First-principles data

[DFT-LDA] monoclinic lithium orthovanadate (Li3VO4) (space group P2/c, #13), -2% uniaxial strain parallel to [010]: effective mass of electrons = 3.12 m0
[DFT-LDA] trigonal Sn2As2Te5 (space group P-3m1, #164) (remark: doubtful: the gap is so narrow that the bands may be inverted): effective mass of electrons = 0.05 m0
[r2SCAN meta-GGA] monoclinic strontium orthostannate (Sr2SnO4) (space group P21/c, #14), -0.8% uniaxial strain parallel to [010]: effective mass of electrons = 0.41 m0
[r2SCAN+rVV10] 1T-SnSe2 (space group P-3m1), -0.75% biaxial strain in the (10-10) plane: effective mass of electrons = 0.31 m0 [observed: SnSe2 (P-3m1): electron mass 0.4 m_e (single crystal, effective mass, n-type, uncertainty 0.2)]
[r2SCAN meta-GGA] tetragonal boron antimonide (BSb) (space group P42/mnm, #136), under +1.2% shear between [110] and [001]: effective mass of electrons = 0.36 m0
[GLLB-SC] tetragonal LiAgIn2Se4 (space group I-4, #82), (100) biaxial strain, ε = +2%: effective mass of electrons = 0.16 m0
[mTASK] cubic Sr2ZrHfO6 (space group Fm-3m, #225), in the Sr2ZrTiO6 lattice: effective mass of electrons = 0.48 m0
[DFT (PBEsol)] rhombohedral Ag2MgC2O6 (space group R-3, #148), in the Na2MgC2O6 lattice: effective mass of electrons = 0.58 m0
[rVV10] triclinic C8H8OS2 (space group P-1, #2), +1.5% biaxial (001) strain at constant perpendicular cell length (remark: doubtful): effective mass of electrons = 4.47 m0
[r2SCAN meta-GGA] monoclinic RbAlP (space group C2/m, #12): effective mass of electrons = 0.48 m0
[DFT (PBEsol)] In2AlN3 (space group P3m1): effective mass of electrons = 0.07 m0
[DFT (PBEsol)] RbSrCl3 (space group P4/mbm): effective mass of electrons = 0.43 m0
[HSE06+D3(BJ)] C16H6Cl2N4 (space group P21/c), at 4 GPa: effective mass of electrons = 1.62 m0
[DFT (PBEsol)] tetragonal Sr2TiO3F2 (space group P4/nmm, #129): effective mass of electrons = 0.81 m0
[HSE06 hybrid DFT] tetragonal AgNa2VSe4 (space group I-42m, #121): effective mass of electrons = 1.35 m0
[HSE06 hybrid DFT] LiGaSnSe4 (space group I-4): effective mass of electrons = 0.26 m0